Simulation summary

With PBEsol, we obtain for the Ni-Mn-Fe compound Ni2MnFe (space group P4/mmm) (remark: doubtful: the cell and its end members may not have kept one structure) an E_mix (ref. NiFe and NiMn, both P4/mmm) of 19.90 meV atom⁻¹.